| Compound | Space group | Case | Method | Result |
|---|---|---|---|---|
| ordered Sr₂.₅Ca₀.₅Sn₅ | Amm2 | - | DFT-r2SCAN | N(E) within ~0.4 eV of EF 0.378 states/eV per atom; shear modulus (VRH average) 21.03 GPa; polycrystalline Young's modulus (Hill) 52.91 GPa; energy of mixing ΔE_mix (reference states: Sr₃Sn₅ and Ca₃Sn₅, both in space group Cmcm) 0.784 meV atom⁻¹; ν (Hill average) 0.258; longitudinal wave velocity of the polycrystalline aggregate 3.407 km s⁻¹ |
| AgPdPtMg | Pmmm | neutral Ag-on-Pt antisite defect, 32-atom supercell | r²SCAN+SOC | N(E) within ~0.4 eV of EF 0.347 states/eV per atom |